Calculated properties

LDA predicts that V_Al⁰ (site 3 of 4) in Ga2Al4As3Sb3 (Pm) (24-atom cell, from the pure elements) (remark: doubtful: it includes the strain energy of another functional's geometry) has a formation energy of 2.14 eV.

r2SCAN predicts that a neutral Li interstitial in SrBi2HfO6 (R3) (30-atom cell, from the pure elements) has a formation energy of 0.03 eV.

HSE06 gives Cd_i⁰ in Cd5B3O9Cl (Cm) (36-atom cell, from the pure elements) (remark: doubtful: it includes the strain energy of another functional's geometry) a formation energy of 4.28 eV.

r2SCAN gives V_Si⁰ (site 5 of 11) in Ge4Si11C (Cm) (32-atom cell, from the pure elements) (remark: doubtful: it includes the strain energy of another functional's geometry) a formation energy of 2.98 eV.

LDA predicts that V_In⁰ (site 4 of 5) in Pd2Ni2AgIn5 (P3m1) (30-atom cell, from the pure elements) (remark: doubtful: it includes the strain energy of another functional's geometry) has a formation energy of 2.46 eV.

vdW-DF predicts that V_Ir⁰ in NaIrS2 (P-3m1) (36-atom cell, from the pure elements) (remark: doubtful: it includes the strain energy of another functional's geometry) has a formation energy of 1.81 eV.

optPBE-vdW predicts that Ni_Ga⁰ in La2Ni3Ga2 (P21/m) (28-atom cell, from the pure elements) (remark: doubtful: it includes the strain energy of another functional's geometry) has a formation energy of 0.69 eV.

HSE06 gives V_S⁰ (site 2 of 4) in MnS2 (Pm) (24-atom cell, Mn-rich) (remark: doubtful: it includes the strain energy of another functional's geometry) a formation energy of -0.25 eV.

r2SCAN predicts that V_C⁰ in Ti2NbCN2 (I4/mmm) (30-atom cell, from the pure elements) has a formation energy of 0.69 eV.

PET-OMAD-S (machine-learned potential) predicts that Ga_Cu⁰ in Au4CuGa2 (Pbam) (28-atom cell, from the pure elements) has a formation energy of -0.10 eV.

HSE06 gives V_Si⁰ (5-fold site) in CaCu4Si3 (P4/mmm) (32-atom cell, from the pure elements) (remark: doubtful: it includes the strain energy of another functional's geometry) a formation energy of 1.58 eV.

HSE06 predicts that As_Al⁰ (site 1 of 3) in Ga2Al3As4Sb (Imm2) (30-atom cell, from the pure elements) (remark: doubtful: it includes the strain energy of another functional's geometry) has a formation energy of 2.73 eV.

SOGGA11 gives Au_i⁰ in PtAu7 (Fm-3m) (32-atom cell, Pt-rich) (remark: doubtful: it includes the strain energy of another functional's geometry) a formation energy of 3.64 eV.

rev-vdW-DF2 gives V_Ge⁰ (site 1 of 7) in ordered Sn0.5Ge0.5 (R3m) (42-atom cell, Sn-rich) (remark: doubtful: it includes the strain energy of another functional's geometry) a formation energy of 1.22 eV.

HSE06 predicts that Pd_Sb⁰ in TiPd5Sb (P4/mmm) (28-atom cell, from the pure elements) (remark: doubtful: it includes the strain energy of another functional's geometry) has a formation energy of 0.60 eV.

r2SCAN predicts that V_Ti⁰ (11-fold site) in Ti6CoS2 (P31m) (27-atom cell, from the pure elements) has a formation energy of 1.92 eV.

PBEsol gives v_V⁰ in VF3 (Pm-3m) (32-atom cell, F-rich) a formation energy of -7.66 eV.

rVV10 predicts that a neutral S-on-Sn antisite in CdSnS2 (P4/mmm) (32-atom cell, from the pure elements) has a formation energy of 2.18 eV.

PET-OMAD-S (machine-learned potential) gives V_Rh⁰ (site 1 of 3) in Sr2Rh4GeSb3 (P-4m2) (30-atom cell, from the pure elements) a formation energy of 0.86 eV.

r2SCAN+D3(BJ)-ATM gives a neutral Se vacancy in Cs2SeCl6 (Fm-3m) (36-atom cell, from the pure elements) (remark: doubtful: it includes the strain energy of another functional's geometry) a formation energy of 4.72 eV.

PBEsol predicts that V_Br⁰ in HfBr2I2 (P2/c) (30-atom cell, from the pure elements) (remark: doubtful: it includes the strain energy of another functional's geometry) has a formation energy of 3.00 eV.

AM05 gives a neutral O interstitial in Ba2LaTaO6 (R-3) (30-atom cell, from the pure elements) a formation energy of 0.55 eV.

HSE06 gives Ca_Mo⁰ (site 1 of 2) in CaMo6Te6 (P-6) (26-atom cell, from the pure elements) (remark: doubtful: it includes the strain energy of another functional's geometry) a formation energy of 0.35 eV.

HSE06 predicts that Ga_Al⁰ in InGa2Al2N5 (Imm2) (30-atom cell, from the pure elements) has a formation energy of 1.90 eV.

HSE06 gives As_Hf⁰ in YHfCoAs2 (P63mc) (30-atom cell, from the pure elements) (remark: doubtful: it includes the strain energy of another functional's geometry) a formation energy of 3.10 eV.

SevenNet-0 (machine-learned potential) gives a neutral C vacancy (next to 6 Nb) in TiNbCSn (P-3m1) (32-atom cell, from the pure elements) a formation energy of 1.68 eV.

r2SCAN+SOC gives Sc_Ga⁰ in Sc10Ga3Sb3 (P-62m) (32-atom cell, from the pure elements) (remark: doubtful: it includes the strain energy of another functional's geometry) a formation energy of 2.91 eV.

PET-MAD-S 1.6 (machine-learned potential) gives Te_i⁰ in ordered ScTe0.5Se0.5 (R-3m) (28-atom cell, from the pure elements) a formation energy of 3.52 eV.

PBEsol gives V_Ga⁰ (site 1 of 2) in In4Ga2AlAs7 (Cm) (42-atom cell, from the pure elements) a formation energy of 2.81 eV.

r2SCAN predicts that V_Sr⁰ (14-fold site) in Sr5InGa5 (P-6m2) (33-atom cell, from the pure elements) (remark: doubtful: it includes the strain energy of another functional's geometry) has a formation energy of 1.09 eV.

MS1 predicts that Mo_Pt⁰ in MoCr4Pt (F-43m) (24-atom cell, from the pure elements) (remark: doubtful: it includes the strain energy of another functional's geometry) has a formation energy of 0.77 eV.

BEEF-vdW predicts that H_i⁰ in Ta2V3Sn (P63/mmc) (36-atom cell, from the pure elements) (remark: doubtful: it includes the strain energy of another functional's geometry) has a formation energy of -0.37 eV.